First-principles data

HfZrO<sub>4</sub> (space group P-4m2, #115), F on the O site (F<sub>O</sub>) (next to 2 Hf), 1 in 16 by DFT (PBE) → substitutional energy 1.78 eV
fluorite-type NiSi<sub>2</sub> by DFT (PBE) → DOS within ~0.4 eV of E<sub>F</sub> 0.298 states/eV per atom
FeSeS (space group Pmn2<sub>1</sub>, #31) by MACE-MPA-0 (machine-learned potential) → isotropic shear modulus μ (Hill approximation) 94.31 GPa, E<sub>VRH</sub> 230.0 GPa, Poisson's ratio (Voigt–Reuss–Hill average) 0.220, longitudinal sound speed in the polycrystalline material 6.486 km s⁻¹, v<sub>t</sub> (polycrystal) 3.888 km s⁻¹, Debye temperature Θ<sub>D</sub> from the average sound velocity 521.5 K
Zr<sub>3</sub>VC<sub>4</sub> (space group Pm-3m, #221), Ti on the vanadium site (Ti<sub>V</sub>), 1 in 4 by DFT (PBEsol) → substitutional energy -1.62 eV
BaLi2GeS4 (space group I-42m), (100) surface, 16.7 Å film by DFT (PBE) → electron affinity χ 4.02 eV
CdHgSeTe (space group P3m1, #156), (11-20) surface plane, 9.1 Å film by DFT-LDA → E<sub>vac</sub> − E<sub>VBM</sub> 5.65 eV
Ta<sub>2</sub>Se<sub>3</sub>S, freestanding sheet by DFT (PBE) → vacuum work function 5.49 eV
SrCuMnAs<sub>2</sub> (space group I-4m2, #119) by SevenNet-l3i5 (machine-learned potential) (remark: doubtful: it relaxed to a cell whose proportions differ from the given one's by over 8%) → formation energy per atom -0.58 eV per atom
Li<sub>3</sub>Ag<sub>2</sub> (space group P4/mmm, #123) by PBE+D4 (remark: doubtful: it includes the strain energy of another functional's geometry) → formation energy per atom -0.11 eV per atom
bcc Mo, (001) surface plane, 7.8 Å film by DFT (PBEsol) → mean nearest-neighbour distance 2.637 angstrom, slab thickness between the outermost nuclei 5.968 angstrom, shortest interatomic distance d<sub>min</sub> 2.614 angstrom
C54 TiGe<sub>2</sub> (space group Fddd, #70), (010) surface plane, 8.5 Å film by DFT (PBE) → DOS within ~0.2 eV of E<sub>F</sub> 0.538 states/eV per atom
TiPtSi2 (space group Pmn21), (100) surface, 6.0 Å film by PET-MAD-S 1.6 (machine-learned potential) → specific surface energy 1.32 J m⁻²
TaWN<sub>2</sub> (space group Pmc2<sub>1</sub>, #26), C on the N site (C<sub>N</sub>) (next to 4 Ta and 2 W), 6.25% C by DFT (PBE) → DOS within ~0.4 eV of E<sub>F</sub> 0.365 states/eV per atom
K<sub>5</sub>Ca<sub>2</sub>Bi<sub>3</sub> (space group I4/mmm, #139) by PET-OMAD-S (machine-learned potential) → volume 40.1 A^3/atom
YScInGaN<sub>4</sub> (space group P2/m, #10) by WC → CBM effective mass 0.44 m_e
cubic LuH<sub>2</sub> by PET-OMat-S (machine-learned potential) → formation energy per atom -0.70 eV per atom; vs experimental value: formation enthalpy = -208 kJ/mol
Li<sub>6</sub>Cl<sub>4</sub>IBr (space group Cmmm, #65) by DFT (PBEsol) (remark: doubtful: the cell and its end members may not have kept one structure) → alloy formation enthalpy from the I4/mmm parent compounds Li<sub>3</sub>Cl<sub>2</sub>Br and Li<sub>3</sub>Cl<sub>2</sub>I 5.480 meV per atom
Si<sub>5</sub>GeN<sub>8</sub> (space group Pm, #6), C on the N site (C<sub>N</sub>) (site 3 of 8), 1 in 16 by revPBE+D3(BJ) (remark: doubtful: it includes the strain energy of another functional's geometry) → substitutional energy 3.20 eV
SnSi<sub>5</sub>C<sub>2</sub> (space group Cm, #8), (010) surface plane, 5.4 Å film by r2SCAN meta-GGA (remark: doubtful: it includes the strain energy of another functional's geometry) → specific surface energy 1.40 J m⁻²
monoclinic ZrO2 (space group P21/c), (001) surface, 10.6 Å film by DFT (PBE) → E<sub>vac</sub> − E<sub>VBM</sub> 7.11 eV
TiTa<sub>3</sub>NbC<sub>5</sub> (space group R3m, #160), Pb on the Ta site (Pb<sub>Ta</sub>) (site 3 of 3), 11.1% Pb by DFT (PBEsol) → a 3.151 angstrom, c 38.60 angstrom, average of the 6 shortest interatomic distances from the doping site 2.341 angstrom, lattice volume change on a per-atom basis 2.626 %
rutile-type RuO<sub>2</sub>, (100) surface plane, 8.9 Å film by r2SCAN meta-GGA → DOS within ~0.2 eV of E<sub>F</sub> 0.499 states/eV per atom
GeSc<sub>2</sub>SeTe<sub>3</sub> (space group Imm2, #44), neutral Te vacancy (V<sub>Te</sub>) (site 1 of 3), 35-atom cell by DFT (PBEsol) → mean outward displacement of first-shell atoms from the defect site -0.599 angstrom, greatest distance moved by any host atom 2.025 angstrom
LaRu<sub>2</sub>P<sub>2</sub> (space group I4/mmm, #139), (101) surface plane, 3.8 Å film by DFT (PBEsol) → mean nearest-neighbour distance 2.413 angstrom, slab thickness between the outermost nuclei 2.425 angstrom, shortest interatomic distance d<sub>min</sub> 2.257 angstrom